We ran DFT (PBEsol) on Ni$_{3}$AgSn$_{2}$Sb (Cm, #8) (under 12 GPa) and found that its density of states within about 0.2 eV of the Fermi energy is 0.410 states/eV per atom.
We ran r2SCAN+SOC on Zr$_{2}$InC MAX phase and found that its density of states within about 0.2 eV of the Fermi energy is 0.264 states/eV per atom.
When Hf$_{3}$Pt$_{2}$NiAl$_{3}$ (P$\bar{6}$2m, #189) (+2.4% uniaxial deformation along [0001]) is calculated with DFT (LDA), the density of states within about 0.2 eV of the Fermi energy is 0.363 states/eV per atom, the strain energy is 3.173 meV/atom and the uniaxial stress (+ tensile, − compressive) is 1.646 GPa.
We ran rev-vdW-DF2 on AsSb$_{5}$ (Cm, #8) and found that its density of states within about 0.2 eV of the Fermi energy is 0.140 states/eV per atom.
We ran hybrid DFT (HSE06) on YCoIn$_{5}$ (P4/mmm, #123) and found that its density of states within about 0.2 eV of the Fermi energy is 0.270 states/eV per atom.
We ran DFT (r2SCAN) on Mg$_{2}$TlAl$_{2}$ (P2/m, #10) (remark: doubtful) and found that its density of states within about 0.2 eV of the Fermi energy is 0.325 states/eV per atom.
When Hf$_{5}$RhRu$_{4}$ (P4/mmm, #123) (+2% equibiaxial strain in (001)) is calculated with hybrid DFT (HSE06) (remark: doubtful), the density of states within about 0.2 eV of the Fermi energy is 0.203 states/eV per atom.
We ran DFT (PBEsol) on WTaSiGe$_{3}$ (C2, #5) (lattice fixed to that of WHfSiGe$_{3}$) and found that its density of states within about 0.2 eV of the Fermi energy is 0.491 states/eV per atom.
When ordered Sn$_{2.5}$Si$_{1.5}$Pb (Imm2, #44) is calculated with vdW-DF2, the density of states within about 0.2 eV of the Fermi energy is 0.209 states/eV per atom.
We ran optPBE-vdW on Cr$_{3}$Al$_{2}$B$_{2}$ (Cmmm, #65) (+2% equibiaxial strain in (001)) (remark: not the ground state) and found that its density of states within about 0.2 eV of the Fermi energy is 0.661 states/eV per atom, its spin polarization near the Fermi level is -16.90 % and its largest local magnetic moment (spin contribution) is 2.207 Bohr magnetons.
We ran PBEsol+SOC on B20 MnSi (P213) and found that its density of states within about 0.2 eV of the Fermi energy is 0.696 states/eV per atom, its largest local magnetic moment (spin contribution) is 1.033 Bohr magnetons and its magnitude of the largest atomic orbital magnetic moment is 0.033 Bohr magnetons. As measured, it has an ordered moment of 0.4 μB (cubic B20, for Mn, helimagnetic ordered state).
We ran DFT (r2SCAN) on Nb2CoSb (P21/m) and found that its density of states within about 0.2 eV of the Fermi energy is 0.597 states/eV per atom, its spin polarization near the Fermi level is -3.10 %, its polycrystalline shear modulus in the Voigt-Reuss-Hill approximation is 69.17 GPa, its polycrystalline Young's modulus (Hill) is 179.6 GPa, its largest local magnetic moment (spin contribution) is 1.238 Bohr magnetons and its ν$_{H}$ is 0.298.
We ran r2SCAN+rVV10 on NiWAs$_{2}$ (P6$_{3}$/mmc, #194) and found that its density of states within about 0.2 eV of the Fermi energy is 0.293 states/eV per atom.
When Hf$_{3}$GeO (Cmcm, #63) (+2.4% uniaxial deformation along [100]) is calculated with optB88-vdW, the density of states within about 0.2 eV of the Fermi energy is 0.349 states/eV per atom.
When Hf$_{2}$CS (P6$_{3}$/mmc, #194) (lattice fixed to that of Hf$_{2}$CSe) is calculated with OFR2, the density of states within about 0.2 eV of the Fermi energy is 0.185 states/eV per atom.
When Ta$_{3}$W (Immm, #71) is calculated with DFT (PBEsol), the density of states within about 0.2 eV of the Fermi energy is 0.935 states/eV per atom and the average electron speed at the Fermi level is 5.117 10⁵ m/s.
We ran DFT (LDA) on Pd$_{2}$Si (P$\bar{6}$2m, #189) (+1.5% uniaxial deformation along [11$\bar{2}$0]) and found that its density of states within about 0.2 eV of the Fermi energy is 0.199 states/eV per atom, its strain energy is 1.007 meV/atom and its uniaxial stress (+ tensile, − compressive) is 1.532 GPa.
We ran TASK on BaV2SnO6 (P4/mmm) and found that its density of states within about 0.2 eV of the Fermi energy is 0.292 states/eV per atom, its spin polarization near the Fermi level is 100 % and its largest local magnetic moment (spin contribution) is 1.193 Bohr magnetons.
When CrPt$_{5}$ (P4/mmm, #123) ((001) in-plane biaxial strain of +1%, no out-of-plane cell relaxation) is calculated with DFT (LDA), the density of states within about 0.2 eV of the Fermi energy is 1.327 states/eV per atom.
When WSn2S3Te2Se (Cm) is calculated with hybrid DFT (HSE06), the density of states within about 0.2 eV of the Fermi energy is 0.332 states/eV per atom.
When D03 Fe$_{3}$Al (-1.2% uniaxial deformation along [111]) is calculated with PBEsol+SOC, the density of states within about 0.2 eV of the Fermi energy is 0.899 states/eV per atom, the largest local magnetic moment (spin contribution) is 2.286 Bohr magnetons and the magnitude of the largest atomic orbital magnetic moment is 0.058 Bohr magnetons. Measurements on unstrained Fe3Al (Fm-3m) find an ordered moment of 1.46 μB (for Fe, Fe II site, average).
We ran vdW-DF3-opt2 on RuAl3 (P63/mmc) (+1% biaxial strain in the (11-20) plane) and found that its density of states within about 0.2 eV of the Fermi energy is 0.255 states/eV per atom.
We ran DFT (LDA) on WSb$_{4}$ (C2/c, #15) and found that its density of states within about 0.2 eV of the Fermi energy is 0.432 states/eV per atom.
We ran optB86b-vdW on Ta$_{4}$Mo (I4/m, #87) and found that its density of states within about 0.2 eV of the Fermi energy is 1.064 states/eV per atom.
We ran r2SCAN+rVV10 on NiAu$_{2}$InBi (P3m1, #156) (lattice fixed to that of PdAu$_{2}$InBi) and found that its density of states within about 0.2 eV of the Fermi energy is 0.538 states/eV per atom.
When Mg$_{3}$ScTe$_{4}$ (Cmmm, #65) (lattice fixed to that of Mg$_{3}$YTe$_{4}$) is calculated with DFT (r2SCAN), the density of states within about 0.2 eV of the Fermi energy is 0.573 states/eV per atom.
When FePt$_{3}$B$_{4}$ (Pmm2, #25) is calculated with DFT (r2SCAN), the density of states within about 0.2 eV of the Fermi energy is 0.323 states/eV per atom, the spin polarization near the Fermi level is -6.36 % and the largest local magnetic moment (spin contribution) is 1.837 Bohr magnetons.
When Ag5In2 (P-1) is calculated with hybrid DFT (HSE06), the density of states within about 0.2 eV of the Fermi energy is 0.219 states/eV per atom.
We ran DFT (PBEsol) on Ba2Ag3Se2Te2 (I4/mmm) and found that its density of states within about 0.2 eV of the Fermi energy is 0.135 states/eV per atom.
When Ti2TaW6 (C2/m) is calculated with hybrid DFT (HSE06), the density of states within about 0.2 eV of the Fermi energy is 0.688 states/eV per atom.
When Ti$_{6}$CuTe$_{2}$ (P$\bar{6}$2m, #189) (lattice fixed to that of Zr$_{6}$CuTe$_{2}$) is calculated with hybrid DFT (HSE06), the density of states within about 0.2 eV of the Fermi energy is 0.422 states/eV per atom.
When Co$_{5}$Ag$_{3}$ (Pmm2, #25) is calculated with AM05, the density of states within about 0.2 eV of the Fermi energy is 1.216 states/eV per atom, the spin polarization near the Fermi level is -72.96 % and the largest local magnetic moment (spin contribution) is 1.732 Bohr magnetons.